GGA-PBE run on Cu2La(11-20) (#191), 10.7 Å film (remark: doubtful: it includes the strain energy of another functional's geometry) finished: surface energy = 1.13 J/m2
PET-OMat-S (machine-learned potential) run on MgNiTe4(001) (#14), 13.4 Å film finished: surface energy = 0.18 J/m2
SevenNet-l3i5 (machine-learned potential) run on HfZrO4 (P21/m), (010) surface, 3.6 Å film finished: surface energy = 0.81 J/m2
GGA-PBE run on WZ indium phosphide(10-10), 10.9 Å film finished: surface energy = 0.52 J/m2; vs experimental value: InP (F-43m): surface energy 0.86 J/m² ((110) face, fracture surface energy)
revPBE run on Li2NbO6Ta(11-20) (#148), 7.8 Å film (remark: doubtful: it includes the strain energy of another functional's geometry) finished: surface energy = 1.03 J/m2
PET-OMAD-S (machine-learned potential) run on MoW(010) (#65), 6.7 Å film finished: surface energy = 3.30 J/m2
GGA-PBEsol run on hcp Y (P63/mmc), (10-10) surface, 9.3 Å film finished: surface energy = 1.08 J/m2
MACE-MPA-0 (machine-learned potential) run on Ge3SSeTe(11-20) (#156), 4.0 Å film finished: surface energy = 0.11 J/m2
LDA run on CuAuSn (I4/mmm), (001) surface, 13.0 Å film (remark: doubtful: it includes the strain energy of another functional's geometry) finished: surface energy = 0.93 J/m2
GGA-PBE run on AlMg(001) (#10), 15.1 Å film (remark: doubtful: it includes the strain energy of another functional's geometry) finished: surface energy = 0.58 J/m2
PBE+U run on CrLi2O3(001) (#15), 4.7 Å film (remark: doubtful: it includes the strain energy of another functional's geometry) finished: surface energy = 1.03 J/m2
PBE+D3(BJ) run on Al3AsP2(11-20) (#156), 9.8 Å film (remark: doubtful: it includes the strain energy of another functional's geometry) finished: surface energy = 1.10 J/m2